{"formula": "A15 W", "case": "substitutional iron (Fe_W) (12-fold site), 1-in-32 replacement", "xc": "PBEsol+DMFT", "largest paramagnetic-state d-shell local moment at long times [μB]": 0.952, "largest instantaneous d-shell magnetic moment [μB]": 2.024}
{"formula": "Ti5O9", "sg": "P-1", "case": "C substituting for O (site 8 of 9), 1 in 18", "xc": "PBEsol+DMFT", "largest paramagnetic-state d-shell local moment at long times [μB]": 0.027, "largest instantaneous d-shell magnetic moment [μB]": 1.134}